Ag2MgTeSe4 [Imma, No. 74] | SevenNet-0 (machine-learned potential) | wavenumber of the lowest-lying optical phonon at the Brillouin zone centre (negative if imaginary): -70.06 cm⁻¹
In2Rh [Fddd, No. 70] | PET-MAD-S 1.6 (machine-learned potential) | wavenumber of the lowest-lying optical phonon at the Brillouin zone centre (negative if imaginary): 47.38 cm⁻¹
Mn3NbHf2 [R-3m, No. 166] | PBEsol | wavenumber of the lowest-lying optical phonon at the Brillouin zone centre (negative if imaginary): 110.3 cm⁻¹
indium orthophosphate [P6222, No. 180] | MACE-MPA-0 (machine-learned potential) | wavenumber of the lowest-lying optical phonon at the Brillouin zone centre (negative if imaginary): -102.8 cm⁻¹
ZnCoTi6 [I4/mmm, No. 139] | PBEsol | wavenumber of the lowest-lying optical phonon at the Brillouin zone centre (negative if imaginary): 102.5 cm⁻¹
C6H3Cl2NO2 [P21/m] | r2SCAN+D3(BJ) | wavenumber of the lowest-lying optical phonon at the Brillouin zone centre (negative if imaginary): 21.93 cm⁻¹
PtAlW2 [Pmmm, No. 47] | MACE-MPA-0 (machine-learned potential) | wavenumber of the lowest-lying optical phonon at the Brillouin zone centre (negative if imaginary): 42.21 cm⁻¹
palladium monotelluride [Fm-3m, No. 225], ε_biax = +1.5% in the (001) plane | PBEsol | wavenumber of the lowest-lying optical phonon at the Brillouin zone centre (negative if imaginary): 126.3 cm⁻¹
C6H5ClN2 [P-1, No. 2], 2 GPa | PET-OMat-S+D3(BJ) (machine-learned potential) | wavenumber of the lowest-lying optical phonon at the Brillouin zone centre (negative if imaginary): 19.42 cm⁻¹
Al5GaIr6 [Cmmm, No. 65] | SevenNet-0 (machine-learned potential) | wavenumber of the lowest-lying optical phonon at the Brillouin zone centre (negative if imaginary): 43.63 cm⁻¹
TaTiO4 [P2/c, No. 13] | SevenNet-l3i5 (machine-learned potential) | wavenumber of the lowest-lying optical phonon at the Brillouin zone centre (negative if imaginary): -78.84 cm⁻¹
FeIrPdGa [F-43m] | PBEsol | wavenumber of the lowest-lying optical phonon at the Brillouin zone centre (negative if imaginary): 102.0 cm⁻¹
ZnSc3N [Cmcm, No. 63] | PBEsol | wavenumber of the lowest-lying optical phonon at the Brillouin zone centre (negative if imaginary): 98.09 cm⁻¹
Ga6P3AsSb2 [P3m1, No. 156] | PBEsol | wavenumber of the lowest-lying optical phonon at the Brillouin zone centre (negative if imaginary): 35.69 cm⁻¹
GaY2La3O9 [P3m1, No. 156] | MACE-MPA-0+D3(BJ) (machine-learned potential) | wavenumber of the lowest-lying optical phonon at the Brillouin zone centre (negative if imaginary): -98.31 cm⁻¹
IrTeBr [P3m1, No. 156] | vdW-DF2 | wavenumber of the lowest-lying optical phonon at the Brillouin zone centre (negative if imaginary): 91.84 cm⁻¹
PbGeSi4N8 [Pm] | MACE-MPA-0 (machine-learned potential) | wavenumber of the lowest-lying optical phonon at the Brillouin zone centre (negative if imaginary): 53.68 cm⁻¹
LuBaTe2Cl [P4/mmm, No. 123] | PET-MAD-S 1.6 (machine-learned potential) | wavenumber of the lowest-lying optical phonon at the Brillouin zone centre (negative if imaginary): -29.81 cm⁻¹
C34H28N4 [C2/m], at 6 GPa | HSE06+D3(BJ) | wavenumber of the lowest-lying optical phonon at the Brillouin zone centre (negative if imaginary): -83.47 cm⁻¹
Ga2Hf3 [P4/mbm, No. 127] | PBEsol | wavenumber of the lowest-lying optical phonon at the Brillouin zone centre (negative if imaginary): 82.06 cm⁻¹
potassium monouranate [Cmmm, No. 65] | r2SCAN+D3(BJ) | wavenumber of the lowest-lying optical phonon at the Brillouin zone centre (negative if imaginary): 66.75 cm⁻¹ | average high-frequency dielectric constant: 2.811 | orientationally averaged refractive index in the long-wavelength limit: 1.677
CH3SiNO [Pnma] | HSE06+D3(BJ) | wavenumber of the lowest-lying optical phonon at the Brillouin zone centre (negative if imaginary): 45.52 cm⁻¹
TaNbPt4 [P-3m1] | PET-OMat-S (machine-learned potential) | wavenumber of the lowest-lying optical phonon at the Brillouin zone centre (negative if imaginary): -89.22 cm⁻¹
NpPt [Cmcm], +1% biaxial strain in the (001) plane | PBEsol | wavenumber of the lowest-lying optical phonon at the Brillouin zone centre (negative if imaginary): 49.06 cm⁻¹